Simulation summary

Crystal  Space group  Theory  Result  lab value
rock-salt RbH  Fm-3m  revPBE+D3  lattice parameter a 5.990 angstrom  a = 6.04 Å (NaCl type (B1))
monoclinic WO2  -  r²SCAN+rVV10  cohesion energy 6.84 eV atom⁻¹  cohesive energy 6.71 eV per atom (heats of formation)